| crystal | symmetry | system | functional | remark | surface energy [J/m2] |
|---|---|---|---|---|---|
| YCo2Ge2 | I4/mmm, tetragonal | (105) surface plane | DFT (r2SCAN) | - | 1.4 |
| Sc5Rh2Al4 | Pbam, orthorhombic | (130) surface plane | DFT (r2SCAN) | - | 1.7 |
| orthorhombic perovskite NdGaO3 | - | (120) surface plane | DFT (r2SCAN) | - | 1.4 |
| CaSn3O4 | P-62c, hexagonal | (10-13) surface plane | DFT (r2SCAN) | perhaps lowered by a distortion | 0.4 |
| Cs3K | P63/mmc, hexagonal | (10-10) surface plane | r2SCAN+rVV10 | - | 0.1 |
| CuHg2AlTe4 | Pmn21 | (230) surface | r2SCAN+rVV10 | - | 0.3 |
| BiIn3Se2 | I4/mmm, tetragonal | (112) surface plane | RPBE | - | 0.1 |
| orthorhombic CaHfO3 | Pnma | (100) surface | DFT (r2SCAN) | - | 1.5 |
| Y3AlN | Pm-3m, cubic | (100) surface plane | DFT (r2SCAN) | - | 1.2 |
| cryolite-type Na3CuF6 | - | (001) surface plane | r2SCAN+U+rVV10 | may be polar | 0.7 |
| La4Mg | I4/mmm, tetragonal | (001) surface plane | r2SCAN+rVV10 | - | 0.9 |
| Dy3InN | Pm-3m | (211) surface | DFT (r2SCAN) | - | 1.5 |
| Nd2Rh4In3 | Cmce, orthorhombic | (131) surface plane | DFT (r2SCAN) | - | 1.4 |
| Ga2SbP | P-4m2, tetragonal | (112) surface plane | DFT (r2SCAN) | - | 0.6 |
| Fe6Ga2B | P-62m, hexagonal | (10-10) surface plane | DFT (r2SCAN) | - | 1.8 |
| ZnIn2SnAs4 | I-42m, tetragonal | (211) surface plane | r2SCAN+rVV10 | - | 0.8 |
| BaCu2SnSe4 | Ama2 | (011) surface | DFT (r2SCAN) | may be polar | 0.4 |
| Ba2Ga3Ge | Fmmm, orthorhombic | (010) surface plane | r2SCAN+rVV10 | - | 1.0 |
| chalcopyrite ZnSnP2 | I-42d | (112) surface | r2SCAN+rVV10 | may be polar | 1.1 |
| NiCuAl | Cmcm | (131) surface, no spin | DFT (r2SCAN) | - | 1.8 |
| Ba8AlRh7F40 | P-1, triclinic | (010) surface plane | DFT (r2SCAN) | may be polar | 0.6 |
| rocksalt HgPo | - | (111) surface plane | DFT (r2SCAN) | perhaps lowered by a distortion | 0.2 |
| Mg2In2Se5 | P-3m1 | (0001) surface | r2SCAN+rVV10 | - | 0.1 |
| CeRhIn5 | P4/mmm, tetragonal | (112) surface plane | DFT (r2SCAN) | - | 0.9 |